Computed values

| compound | symmetry | system | method | result |
|---|---|---|---|---|
| Fe3Ir3Co8 | Cmmm, #65 | +1.5% [010] uniaxial strain | r²SCAN | density of states within about 0.4 eV of the Fermi level 0.722 states/eV per atom; spin polarisation near the Fermi level -46.30 %; largest spin moment on one atom 3.130 μB |
| Li3MgPt4Zn4 | Cm, #8 | - | LDA | density of states within about 0.4 eV of the Fermi level 0.247 states/eV per atom |